First-principles data

Crystal, Symmetry, Case, Theory, E(ε) − E(0) [meV atom⁻¹], Average in-plane stress (tensile positive) [GPa]
SiSSe, Ima2, -1% biaxial strain in the (010) plane, r²SCAN+rVV10, 0.883, -0.536